At the r2SCAN+rVV10 level, the band of the bend of OH bonded to B (mixed with the Si-O stretch of O bonded to B and Si; B-O stretch of O bonded to B and Si; the higher in wavenumber of 2 such; one mode per cell) at the reacting site before the step B-O-H* + HfCl4 → B-O-HfCl3* + HCl (earlier: BCl3 binds at O-H and loses Cl as HCl, then H2O replaces the grafted group's Cl with OH, releasing HCl (twice)) on (101) surface of α-cristobalite SiO2 with 4.9 Q³ silanols/nm² (cell covering 1.6 square nanometres) (remark: not checked against measurements) shows an infrared intensity (per cell, field normal to the surface) of 80 km/mol.